When Ruddlesden–Popper Sr₄Ru₃O₁₀ (Cmce) is calculated with r2SCAN, the density of electronic states at εF is 0.16 per eV per atom. When LaCu₂In (Pmma) is calculated with r2SCAN, the density of electronic states at εF is 0.73 per eV per atom. We ran r2SCAN on Ni₂MnIn (I4/mmm) and found that its density of electronic states at εF is 0.41 per eV per atom. When TiSn (Pnma) is calculated with r2SCAN, the density of electronic states at εF is 0.31 per eV per atom. We ran r2SCAN on Sc₂Pd₃In₂ (R3̄m) and found that its density of electronic states at εF is 0.34 per eV per atom. When Pd₄Zn₂GaSn (P4/mmm) is calculated with r2SCAN, the density of electronic states at εF is 0.37 per eV per atom. We ran r2SCAN on Tl (P63/mmc) and found that its density of electronic states at εF is 0.41 per eV per atom. We ran r2SCAN on Mg₆In₅Ge (P2/m) and found that its density of electronic states at εF is 0.35 per eV per atom. When CaFe2O4-type NaRu₂O₄ is calculated with r2SCAN, the density of electronic states at εF is 0.28 per eV per atom. We ran r2SCAN on LaPtCu₄ (F4̄3m) and found that its density of electronic states at εF is 0.60 per eV per atom. When Sr3Zn8Al3 (Immm) is calculated with r2SCAN, the density of electronic states at εF is 0.43 per eV per atom. When CaYIn₂ (P4/mmm) is calculated with r2SCAN, the density of electronic states at εF is 0.47 per eV per atom. We ran r2SCAN on LaNiRhP₂ (P4/nmm) and found that its density of electronic states at εF is 0.29 per eV per atom. When Sc₃Zn₄In₂ (C2/m) is calculated with r2SCAN, the density of electronic states at εF is 0.55 per eV per atom. When SrGe (Cmcm) is calculated with r2SCAN, the density of electronic states at εF is 0.37 per eV per atom. When VPdPt₂ (P4/mmm) is calculated with r2SCAN, the density of electronic states at εF is 0.98 per eV per atom. When U₃Cu₄Ge₄ (Immm) is calculated with r2SCAN, the density of electronic states at εF is 0.45 per eV per atom. We ran r2SCAN on Pd₇PtAg₄ (P1̄) and found that its density of electronic states at εF is 0.95 per eV per atom. We ran r2SCAN+rVV10 on ordered TiSe₀.₅S₁.₅ (Pm) and found that its density of electronic states at εF is 0.054 per eV per atom. We ran r2SCAN+rVV10 on In₇SnBi₅ (Cm) and found that its density of electronic states at εF is 0.44 per eV per atom. We ran r2SCAN on Mn₄Se₃S₂ (C2/m) and found that its density of electronic states at εF is 0.32 per eV per atom. When Zr₂AgZn₁₆ (R3m) is calculated with r2SCAN, the density of electronic states at εF is 0.22 per eV per atom. When La₂PdPtSb₂ (P3m1) is calculated with r2SCAN+rVV10, the density of electronic states at εF is 0.17 per eV per atom. When Ca₆Au₅In (Cmmm) is calculated with r2SCAN, the density of electronic states at εF is 0.64 per eV per atom. We ran r2SCAN on CaPd₂Ge (Cmcm) and found that its density of electronic states at εF is 0.38 per eV per atom. We ran r2SCAN on ScHf₂InN (P4/mmm) and found that its density of electronic states at εF is 0.62 per eV per atom. We ran r2SCAN on Au2Zn8Ga (C2/m) and found that its density of electronic states at εF is 0.27 per eV per atom. We ran r2SCAN+rVV10 on Ti₄SnTe₈ (F4̄3m) and found that its density of electronic states at εF is 0.44 per eV per atom. We ran r2SCAN on Zr2IrSi (Amm2) and found that its density of electronic states at εF is 0.69 per eV per atom. We ran r2SCAN on AuInP2 (C2/m) and found that its density of electronic states at εF is 0.20 per eV per atom. When Ca3Zn4In2 (C2/m) is calculated with r2SCAN, the density of electronic states at εF is 0.39 per eV per atom. When MgCuBi (P6₃mc) is calculated with r2SCAN, the density of electronic states at εF is 0.18 per eV per atom.